Simulation summary

| Crystal | Case | Method | Remark | Result |
|---|---|---|---|---|
| adsorbate-free Cu(111) surface | ordered monolayer of the carboxylic acid C9H18O2 (R-COOH → RCOO* + ½ H2, R = octyl), packing density 4.55 molecules/nm², 1 per supercell | rev-vdW-DF2 | this kind of calculation missed its lab check; such tilts were far too large | tilt of the tails from the surface normal 36 degrees |
| amorphous Si3N4 with 4.3 NH2 and 4.3 NH per nm² | reaction [C5H7O2]* + MoO2Br2 → Br* + [C5H7O2]MoO2Br at a full inhibitor layer of acetylacetone (enol) (bound by Hacac + NH2* → C5H7O2* + NH3; 3.4 per nm²), 1.16 nm² cell, gas at 10 Pa | transition-state theory on optB88-vdW//r2SCAN+rVV10 | not checked against measurements; a higher saddle may lie on the way; its edge-sharing tetrahedra may be unusually reactive; one patch of a glass that a learned potential made; the slab has a lower form; with estimated vibrations | log10 of the net rate per site in s⁻¹, ignoring competing reactions (250 °C) -23.3; log10 of the net rate per site in s⁻¹, ignoring competing reactions (400 °C) -18.2; log10 of the net rate per site in s⁻¹, ignoring competing reactions (550 °C) -14.9 |
| [RuF(OH)4(H2O)]2− in water | doublet state, octahedral geometry | ωB97M-V/SMD//B3LYP-D4 with 12 explicit outer waters | - | total intrinsic atomic orbital charge on the outer waters -0.76 e |
| gaseous CHCl | name: chloromethylene | binary-encounter-Bethe (BEB) theory on Hartree-Fock orbitals with an ωB97M-V threshold | not checked against measurements; a ground state's spin is unsure | electron-impact ionization rate coefficient (Maxwellian electrons, kT = 2 eV) 1.5e-16 m³/s; electron-impact ionization rate coefficient (Maxwellian electrons, kT = 3 eV) 1.2e-15 m³/s; electron-impact ionization rate coefficient (Maxwellian electrons, kT = 5 eV) 7.5e-15 m³/s; electron-impact ionization rate coefficient (Maxwellian electrons, kT = 10 eV) 3.8e-14 m³/s |
| vacuum-separated ZrO2 (001) slab containing 6 cation planes and constructed from the non-centrosymmetric orthorhombic structure (space group Pca2_1) | polar axis c, 1×2 cell, with 2 × (OH⁻ added on the positive face and H⁺ added on the negative face), doped with 2 N for O and 1 O vacancy per 53 Å² cell, dopants in the outermost cation layer at the polarization's positive face | r2SCAN+rVV10 | not checked against measurements; includes a lasting rearrangement of the host | shortest distance from O vacancy to N 5.22 Å; shortest distance from N to N 3.27 Å; mean change in the bond vectors far from the dopants 0.09 Å |
| one added water molecule (whole or as two hydroxyls) in amorphous In-Ga-Zn oxide (In:Ga:Zn = 2:1:2) | Fermi level at the conduction band minimum, against water vapour | hybrid DFT (HSE06) | a learned potential made the glass; not checked against measurements, and a related check on crystals missed; without dispersion | standard deviation over sites beside voids of the formation energy (charge 0, as two hydroxyls) 0.36 eV; standard deviation over sites beside voids of the formation energy (charge 0, as a whole molecule) 0.25 eV |
| the reaction cyclo[C(CH2CH3)CH2CH2CH2CH2]* → cyclo[C(CH2CH3)CH2CH2CH2CH]* + H* on Ni-terminated δ-Ni2Si(100) (axes b < a < c) | - | harmonic transition-state theory on r2SCAN+rVV10//rev-vdW-DF2 | the same calculation in rev-vdW-DF2 missed its lab check on barriers | log10 of the forward rate constant in s⁻¹ (200 °C) 13.0; log10 of the forward rate constant in s⁻¹ (300 °C) 13.1; log10 of the forward rate constant in s⁻¹ (400 °C) 13.1; log10 of the backward rate constant in s⁻¹ (300 °C, per site at unit coverages) 8.9 |
| Pt(CH3)2(a) → Pt(CH2)(CH3)(a) + H(a) on the Pt(111) facet | - | RPBE//rev-vdW-DF2 | a stray imaginary mode, so a lower structure may lie near | activation barrier from the adsorbed reactant 0.78 eV |